Simulation summary

compound, space group, case, theory, remark, result
gas-phase dissociation Mo(OMe) → Mo + OCH3, -, -, ωB97M-V//ωB97X-D3(BJ), not checked against measurements, bond dissociation energy at 0 K 3.01 eV
"GaMe3 adsorbed on W(110), with half a layer of O in threefold hollows (2×1)", -, "coverage 0.88 per nm², reacted: split into GaC2H6 (on W) and CH3 (on W), 1 Ga-C bond opened", vdW-DF2, not checked against measurements; other products may be lower, reactive adsorption energy from the gas (negative if exothermic) -0.87 eV
ZnInGaO4, R3m, "point defect Be_In, ordered structure, charge state -1, off-center Be, free-carrier scattering neglected, defect concentration 1 × 10²⁰ cm⁻³, directionally averaged", r2SCAN + T-matrix and Boltzmann transport, "this method missed its lab check on dopants that give free carriers; the defect's scattering is probably a little low; the real, disordered material conducts heat much less well", lattice thermal conductivity at 200 K 32.9 W/(m K); lattice thermal conductivity at 400 K 14.9 W/(m K); lattice thermal conductivity at 600 K 9.83 W/(m K)
zinc-blende GaP, -, point defect Na_Ga, DD-RSH-CAM, -, emission width at 300 K (electron capture at charge -1) 0.26 eV